Compound; Space group; Case; Functional; Remark; Result
β-Si3N4; -; Cr(Si) center, total magnetic moment 3 μB for q = -1 and 4 μB for q = -2; HSE06; -; "ΔQ (-1/-2) 1.22 amu^½ Å; maximum ionic displacement between the -1 and -2 charge states 0.13 Å"
the gas-phase dissociation PEt → P + C2H5; -; -; PBE0-D3(BJ)//ωB97X-D3(BJ); not checked against measurements; bond dissociation energy at 0 K 2.65 eV
hydroxylated (0001) surface of α-Al2O3 with a bridging OH density of 15.3 nm⁻²; -; "reaction O-H* + O-GaMe2* → (O)2GaMe* + CH4 (later ligand exchange; following O-H* + GaMe3 → O-GaMe2* + CH4; the grafted Ga is bonded to one O and one OH of the surface), 1.37 nm² surface cell"; r2SCAN+rVV10; this method missed its lab check on barriers; "activation energy barrier (E_a) 1.31 eV; energy barrier of the reverse surface reaction, from adsorbed products 1.87 eV"
borosilicate glass with four B for every 15 Si, containing one interstitial Zn atom; -; in charge state 0, mean value across supercells; PBEsol on r2SCAN geometries; "not checked against measurements; the glass is a bond-switching model"; ΔE‡ for 10 Å migration from the lowest-energy site 0.81 eV
pristine Mo(110); -; "reaction C2H3O* + H2 → C2H4O + H* at a full inhibitor layer of acetic acid (bound by AcOH → C2H3O* + O* + ½ H2; 3.9 per nm²), 10 Pa gas pressure, 1.54 nm² cell"; transition-state theory on optB88-vdW//r2SCAN+rVV10; r2SCAN+rVV10 missed its lab check on layers' densities and losses; "activation energy for reaction out of the adsorbed state from the Arrhenius equation at 250 °C 0.45 eV; common logarithm of the forward reaction rate coefficient (per second, from the adsorbed state) at 250 °C 5.0; log10 of the back-reaction rate constant in s⁻¹ at 250 °C 7.8; Arrhenius activation energy of the gaseous product's desorption step, 250 °C 1.17 eV; log10[k_des(product) (s⁻¹)] at 250 °C 7.5; log10 of the reaction probability at 250 °C -7.8"
reaction NH* + O* → OH* + N* on Ru/Si-terminated CsCl-type RuSi(110); -; -; harmonic transition-state theory on r2SCAN+rVV10//rev-vdW-DF2; the same calculation in rev-vdW-DF2 missed its lab check on barriers; "log10 k_fwd (s⁻¹ per site, unit coverages) at 200 °C -1.0; log10 k_fwd (s⁻¹ per site, unit coverages) at 300 °C 1.5; log10 k_fwd (s⁻¹ per site, unit coverages) at 400 °C 3.3; log10 of the site-normalized backward rate constant in s⁻¹ at unit coverages, 300 °C 7.7"
MgO; -; Os(Mg) center, ground-state configuration in each charge state; HSE06; "the supercell may bias an open shell's anisotropy; not checked against measurements"; "min eig(P_ij), elastic dipole tensor, q = +2, E_F − E_VBM = 0 (positive for expansion) 4.7 eV; middle principal elastic dipole moment at charge +2, Fermi level at VBM (sign convention: positive expands the crystal) 5.7 eV; maximum principal elastic dipole, charge +2, E_F − E_VBM = 0 (positive for expansion) 5.7 eV"
Si(001)-(2×1):H surface with SB steps of the rebonded type, bare only at the reaction site; -; reaction Si3H8(g) → SiH(SiH3)2* + H* (dissociative adsorption) at the two atoms of the upper terrace's last dimer (bare Si and bare Si), 4.73 nm² surface cell; transition-state theory on rev-vdW-DF2//r2SCAN+rVV10; r2SCAN+rVV10 missed its lab check on barriers; "log10 of the rate constant in s⁻¹ from the adsorbed state at 800 °C 11.0; log10 of the rate constant in s⁻¹ from the adsorbed state at 1000 °C 11.2"
isolated neutral B–Ba atom pair; -; lowest state found, classical two-body scattering using the repulsive portion of V(R), COM collision energy; scalar-relativistic LDA; not checked against measurements; "momentum-transport cross section for collisions at 100 eV 2.96 Å²; momentum-transport cross section for collisions at 300 eV 1.60 Å²; momentum-transport cross section for collisions at 1000 eV 0.730 Å²; momentum-transport cross section for collisions at 3000 eV 0.308 Å²"
second intermediate in the aqueous cleavage of the Si-O bond of SiH(OSiH3)2-OSiH3 (a cluster model of hydrogen silsesquioxane) by water; -; "3 further explicit waters, in pure water, associative path; at this point: adduct"; ωB97M-V/SMD//B3LYP-D4; -; "Wiberg bond index (WBI) for the Si-O bond to the departing group 0.49; IAO charge on the central Si atom 1.62 e; IAO partial charge of the leaving oxygen atom -0.98 e"
dissociation step *CHCH(O)CHCHC → *CCHCHCHO + *CH on the (110) facet of W; -; -; rev-vdW-DF2; this method missed its lab check; activation barrier relative to the adsorbed reactant 0.36 eV
monoclinic HfO2; -; Al(Hf)-H(i) complex, total magnetic moment 1 μB for q = +1 and 0 μB for q = 0; r2SCAN; "the same atoms are lower as another defect; one charge would lose its carrier to a band; the host also self-traps holes; such energies were too low in their lab check"; E_opt (vertical), hole photoionization to the valence band from charge +1 0.87 eV
Ni(CO)3 + CH3OH → NiH(CH3O)(CO)3 (gas phase, oxidative addition); -; -; ωB97X-D3(BJ); -; "first reactant's Hirshfeld charge on nickel -0.04 e; r(O-H) for the reacting bond of reactant 2 0.96 Å; Mayer bond order of the reacting O-H bond in the second reactant 0.98; Hirshfeld charge at the O center of the second reactant -0.26 e"
the aqueous cleavage of the Sn-O bond of Sn(CH3)(OH)2-OSn(OH)2CH3 (a cluster model of a tin-oxo resist) by HF2⁻; -; 3 further explicit waters, etchant at 1 mol/L, a path on which the metal first binds the new group; ωB97M-V/C-PCM//B3LYP-D4; "this method missed its lab check; includes the metal's uptake of water; the metal may hold too few waters; forms with a further bridge, which can be much lower, were left out"; "G(reactant complex) − G(separated reactants) at 25 °C 23.7 kJ mol⁻¹; ΔG(INT1) at 25 °C relative to separated reactants (scissile bond intact, incoming non-water ligand coordinated to the metal) -35.0 kJ mol⁻¹; Gibbs energy of the Sn–F bond-forming transition state (TS2) at 25 °C measured from the reactants at infinite separation -12.5 kJ mol⁻¹; ΔG of the second intermediate vs. separated reactants (bond intact, new ligand other than H2O on the metal, 25 °C) -66.7 kJ mol⁻¹; G(TS3, 2 H transfers) − ΣG(isolated reactants) at 25 °C -36.1 kJ mol⁻¹; relative Gibbs energy of IM3 (bond unbroken, new non-aqua ligand on the metal center, separated reactants = 0, 25 °C) -63.4 kJ mol⁻¹"
the Σ7 (321)[-111] symmetric tilt grain boundary in bcc Ta; -; -; r2SCAN; this method missed its lab check; "grain-boundary energy γ_GB 1.229 J/m²; interfacial excess volume per unit area 0.09 Å"
amorphous Ga-Zn-O with Ga:Zn = 1:2; -; "Zn atom (with a share of the trapped electrons; neighbours O at 1.94 and 2.09 Å; nearest metal Zn at 2.36 Å; 2.7 Å from the defect) at interstitial H (charge -1; as a hydroxyl; nearest metals Zn at 2.4 Å, Ga at 2.4 Å, Zn at 2.4 Å, Zn at 2.7 Å and Zn at 2.7 Å)"; HSE06 ΔSCF on r2SCAN geometries; "not checked against measurements; a learned potential made the glass; metals trap two of the electrons, and in HSE06 such forms are almost never as stable as charge +1; without the cell's charged background, about 0.2 eV higher per unit of positive charge"; XPS chemical shift ΔE_b of the Zn 2p level relative to its mean in the defect-free film 0.11 eV
free-standing ZrO2 slab (parent phase: antipolar orthorhombic Pbca, orientation: (010), cation layers: 6); -; orientation given for a 10.1 × 5.3 × 5.1 Å bulk cell, top and bottom each with 2 × (O exchanged for 2 F) per 51 Å²; one-shot HSE06 on r2SCAN+rVV10 orbitals and geometries; "not checked against measurements; the k-mesh can miss a band edge"; "E_vac − E_VBM averaged over both surfaces 8.99 eV; average electron affinity (EA) of the top and bottom surfaces 3.48 eV; computed bandgap energy (counting any surface states) 5.51 eV"
aqueous-phase B–O bond scission by H2O in the B(OH)F–OSi(OH)3 cluster model of borosilicate glass; -; model with 3 extra explicit waters, reacting associatively in pure water; ωB97M-V/SMD//B3LYP-D4; this method missed its lab check; "ΔE_elec of the adduct intermediate Int3 vs. separated reactants -30.5 kJ mol⁻¹; electronic energy of the fourth transition structure (breaking of the B–O bond) measured from the reactants at infinite separation -29.9 kJ mol⁻¹; electronic energy of the post-reactive complex measured from the reactants at infinite separation -49.9 kJ mol⁻¹"
bare Cu(111); -; "C atom (bonded to 3 H and N; one of 4 alike) of intact adsorbed SiMe2(NMe2)2, coverage 1.14 per nm²"; r2SCAN ΔSCF on r2SCAN+rVV10 geometries; not checked against measurements; initial-state part of the C 1s shift (relative to C bonded to 3 H and N in gaseous SiMe2(NMe2)2, after adding the adsorbate-free surface's work function) 1.88 eV
cleavage of iodine from surface-bound Al(CH3O)I, with Al(CH3O) and I both staying adsorbed, on Al3Ta(110) terminated by aluminum; -; -; harmonic transition-state theory on rev-vdW-DF2; "this method missed its lab check on barriers; the surface itself rearranges; a lower minimum than the products' lies just after the saddle"; log10 of the site-normalized backward rate constant in s⁻¹ at unit coverages, 300 °C 10.9
α-cristobalite SiO2(101) slab with single (Q3) silanols at a coverage of 4.9 nm⁻²; -; "C atom (bonded to 2 H, O and C; one of 5 alike) of intact adsorbed Nb(OEt)5, at a coverage of 0.61/nm²"; PBEsol ΔSCF on r2SCAN+rVV10 geometries; not checked against measurements; core-level C 1s binding-energy shift (relative to C bonded to 2 H, O and C in gaseous Nb(OEt)5) -0.20 eV
Al; Fm-3m; step along [011] on the (100) surface, unreconstructed, one layer high, from the vicinal (5 -1 1) surface with terraces 7.1 Å wide; LDA on rescaled PBEsol geometries; such dipoles came out smaller than the few measured ones; dipole moment per step-edge period μ_step (positive for a work function decrease) 0.038 D
gas-phase ligand exchange Rh(acac)3 + AlH3 → RhH(acac)2 + AlH2(acac); -; acac: acetylacetonate; ωB97X-D3(BJ); -; "distance between the Rh and O atoms of the reacting bond in the first reactant 2.00 Å; Mayer bond order in reactant 1 of the Rh–O bond involved in the reaction 1.11; first reactant's Hirshfeld charge on rhodium 0.56 e; r(Al-H) for the reacting bond of reactant 2 1.59 Å; Mayer bond order of the reacting Al-H bond in the second reactant 0.95; Hirshfeld charge at the Al center of the second reactant 0.49 e"
amorphous phase of InGaZnO4 (270 K/ps quench); -; "O atom (bonded to 2 In, 1 Ga and 1 Zn; 3.86 Å from the defect) at interstitial H (charge +1; as a hydroxyl; nearest metals Zn at 2.3 Å, In at 2.5 Å, Zn at 2.8 Å, In at 2.9 Å and Zn at 3.1 Å)"; LAK on r2SCAN geometries; "such values missed their lab check; a learned potential made the glass"; oxygen-17 quadrupolar coupling C_Q 2.76 MHz